Within r2SCAN, SnRh6Ti3Ge2 (Immm) is found to have a transverse sound velocity vt of the polycrystalline aggregate of 2.787 km/s and a Debye temperature from elastic constants of 381.6 K. Within HISS, a neutral Mg interstitial in Sr2MgAg3Bi4 (P-4m2) (30-atom cell) is found to have a DOS near EF (about ±0.4 eV) of 0.241 states/eV per atom. Within PBEsol+U, the (11-20) surface plane of Zn3Hg2SeTe4 (R3m) (8.7 Å slab) (remark: doubtful: it includes the strain energy of another functional's geometry) is found to have a specific surface energy of 0.24 J m-2. The (001) surface plane of La5PSe4 (I4/mmm) (15.0 Å slab) was studied in optB88-vdW (remark: doubtful: it includes the strain energy of another functional's geometry), where its specific surface energy equals 0.71 J m-2.